Calculated properties

According to r2SCAN meta-GGA, MoRu$_2$IrO$_8$ (space group Pm, #6) has a mean Ru–neighbor distance (6 nearest neighbors) of 1.986 Å and a mean Mo–neighbor distance (6 nearest neighbors) of 1.984 Å. At the DFT (PBEsol) level, OsRu3P8 (space group C2/m) shows a mean Ru–neighbor distance (6 nearest neighbors) of 2.355 Å and a mean Os–neighbor distance (6 nearest neighbors) of 2.360 Å. According to r2SCAN meta-GGA, Mo$_2$RuIrO$_8$ (space group P2/m, #10) has a mean Ru–neighbor distance (6 nearest neighbors) of 2.021 Å and a mean Mo–neighbor distance (6 nearest neighbors) of 1.980 Å.